Computed values

Task: estimate the rev-vdW-DF2 result for SiHI<sub>3</sub> on Si-terminated Mo<sub>3</sub>Si(110).
Answer: ΔZPE_ads -0.01 eV, net Bader charge of the adsorbate -0.59 e, work function change upon adsorption at one adsorbate per 1.35 nm² 0.07 eV and highest harmonic wavenumber of the adsorbate 2076 cm⁻¹

Q: What does LC-ωPBE-D3(BJ)/SMD//B3LYP-D4 give for the aqueous cleavage of the Si-O bond of SiF3-OSi(NH2)3 (a cluster model of silicon oxynitride) by HF (3 further explicit waters, etchant at 1 mol/L, an alternative to the lowest path found, associative path) (remark: this method missed its lab check)?
A: The effective activation Gibbs energy at 25 °C (maximum rise above the lowest preceding minimum, reactants included) is 41.9 kJ mol⁻¹.